DFT results

With r2SCAN, we obtain for a Zn atom (bonded to 4 O at 1.92 to 2.02 Å) (the lower in coupling of 2 such) in amorphous InGaZnO4 (cooled at 270 K/ps) (defect-free, quenched sample 1) (remark: such values missed their lab check; a learned potential made the glass) a ⁶⁷Zn quadrupole coupling C_Q (eQV_zz/h) of -20.7 MHz and an asymmetry parameter η of the electric field gradient tensor of 0.69.